Formula; Symmetry; Theory; Result
orthorhombic CuS5Sc7; Cmcm; r2SCAN; "closest Sc–S contact distance 2.54 Å; closest Cu–Sc contact distance 2.70 Å"
tetragonal Cl4Cs2O2Re; I4/mmm; r²SCAN+rVV10 shifted to the HSE06 gap; "calculated absorption onset energy minus bandgap 0.08 eV; direct absorption onset at α = 10 μm⁻¹ 2.54 eV; α_direct at λ = 589 nm 0.00 per μm; ideal solar cell efficiency for a 0.5 μm thick absorber with direct absorption only 4.6 %"
rhombohedral LiSe8Tl3U3; R-3m; r²SCAN+rVV10; "electric field gradient (EFG) V_zz at lithium nuclei 0.019 ×10²¹ V/m²; η of the EFG at Li 0.00; Li quadrupolar coupling magnitude 0.018 MHz; highest-frequency Li NQR line 0.009 MHz; electric field gradient (EFG) V_zz at thallium nuclei -5.80 ×10²¹ V/m²; η of the EFG at Tl 0.16"
Hf2ZrGa4; I4/mmm; r2SCAN; "CIELAB lightness 75; CIE a* 3; b* -2; CIELAB chroma C* 4"